Simulation summary

| Formula | Space group | Case | Functional | Remark | Result | experimental value |
|---|---|---|---|---|---|---|
| wurtzite AlSb | P63mc | - | LDA | - | mass density 4.291 g cm⁻³; avg. NN distance rNN 2.651 Å; unit-cell edge length a 4.321 Å; cell length c 7.119 Å; average of the 4 shortest interatomic distances from the Sb site 2.654 Å | AlSb (zincblende, F-43m): density 4.2 g/cm³ |
| hexagonal close-packed zirconium | - | under biaxial strain of -3.6% in the (0001) plane, other dimensions fixed | PET-MAD-S 1.6 (machine-learned potential) | without LO-TO splitting | highest-frequency Γ mode without LO–TO splitting 171 cm^-1 | - |
| ordered TaW₀.₅Mo₀.₅P₂ | Pmm2 | uniaxial [100] strain of -1% | r²SCAN | - | average volume per atom 15.0 Å3/atom | - |
| Se₃Cl₂ | P2₁/c | uniaxial [100] strain of -1.2% | r²SCAN+D3(BJ) | - | longest Se bond length in the first coordination shell 2.513 Å; ⟨ε⊥⟩ 0.254 % | - |
| Ge2ZrSnO6 | R3m | -1% biaxial strain in the (10-10) plane | LAK | - | strain energy 1.933 meV/atom; average of the two in-plane principal stresses (tension taken as positive) -1.849 GPa | - |
| SnInCu₂ | P4/mmm | - | GGA-PBE | - | average vF 10.31 10⁵ m/s | - |
| RhTi | P4/nmm | - | LDA | - | density of states within about 0.2 eV of the Fermi energy 0.999 states/eV per atom; average vF 2.617 10⁵ m/s | - |
| ordered Si₀.₅Sn₀.₅ | P3m1 | - | SevenNet-l3i5 (machine-learned potential) | - | formation energy from the elements 0.17 eV per atom | - |